Formula  Space group  Case  Method  Remark  Binding energy (positive if they attract) [eV]
Al (aluminium)  Fm-3m  Ru_Al-N_i pair, 4.29 Å pair in a 108-site cell, 1 host atom common to both first shells, N–Al coordination number 4  r²SCAN  not checked against measurements; may not be converged with the k-mesh  0.037